Simulation summary

Crystal  Symmetry  Case  Theory  Remark  Result  lab value
tetragonal calcium titanium trioxide  -  -2.25% strain along [001], no Poisson relaxation  r²SCAN  -  calculated band gap 2.78 eV  unstrained CaTiO3 (Pnma): band gap 3.5 eV (powder)
Ca2AuO2Cl  R-3m  +2% biaxial strain in (0001), no Poisson relaxation  HSE  -  mean distance to the nearest neighbour 2.276 Å; shortest distance from Ca to its first shell of neighbours 2.286 Å; longest distance from Ca to its first shell of neighbours 2.286 Å  -
ordered CsInAs0.75P0.25  P1  -  r2SCAN+SOC  doubtful  electron effective mass 0.30 electron masses  -
In4P  P-3m1  -  TM  -  density of states within about 0.2 eV of the Fermi level 0.273 states/eV per atom  -
PbHg2ZnTe4  R3m  -  r²SCAN  -  density of states within about 0.2 eV of the Fermi level 0.342 states/eV per atom  -
germanium(IV) selenide (GeSe2)  P-3m1  -  optB88-vdW  doubtful: it includes the strain energy of another functional's geometry  energy relative to the P41212 structure 66.38 meV/atom  -
Li2InBiCl6  R-3  -  GGA-PBEsol  -  volume 27.8 Å³ per atom  -
ordered CdSe0.125S0.375Te0.5  Pm  under 1 GPa pressure  HSE  -  lattice constant a 7.604 Å; lattice constant b 4.390 Å; lattice constant c 14.61 Å; density 5.480 g/cm³; mean distance to the nearest neighbour 2.643 Å; shortest distance from S to its first shell of neighbours 2.527 Å  -
GeC2P4  Pn-3m  -  GGA-PBEsol  -  density of states within about 0.4 eV of the Fermi level 0.899 states/eV per atom  -
CrAu2  Pnma  under 3 GPa pressure  TASK  -  magnetic moment 0.00 μB per atom  -
BaMn2Sn2  I4/mmm  -  vdW-DF-cx  -  density of states within about 0.2 eV of the Fermi level 0.409 states/eV per atom; largest spin moment on one atom 3.496 μB  -
scandium dioxide (ScO2)  P42/mnm  -  vdW-DF2  -  formation energy -2.97 eV per atom  -